{"compound": "TlDyS2", "space_group": "R-3m", "method": "HSE06", "remark": "4f levels left out", "computed band gap [eV]": 2.05}
{"compound": "monoclinic K3LaCe2S6", "space_group": "C2/m", "method": "r2SCAN+rVV10", "m_e* [mₑ]": 2.90}
{"compound": "tetragonal YRh3As", "space_group": "I4mm", "method": "r2SCAN", "resistivity–mean free path product along the worst axis [×10⁻¹⁶ Ω m²]": 18.7}
{"compound": "monoclinic C10H8Ag3ClN2O4S2", "space_group": "C2/c", "method": "r2SCAN", "r2SCAN band gap without spin-orbit coupling [eV]": 2.30}